Computed values

baddeleyite-type HfO<sub>2</sub>, Ta–Ba defect pair (TaHf–BaHf), minimum-energy configuration at every charge state; DD-r2SCAN (remark: not checked against measurements); relaxation volume in charge state -1 with the Fermi level at the valence band maximum: 16.8 Å^3; trace of the relaxation volume tensor for q = -1, E<sub>F</sub> at the CBM: 15.6 Å^3; formation energy shift per percent of tensile biaxial (001) strain, q = -1, at E<sub>F</sub> = E<sub>V</sub>: -341 meV/%; dE^f/dε under [100] uniaxial tension, charge state -1, E<sub>F</sub> = E<sub>V</sub>: -152 meV/%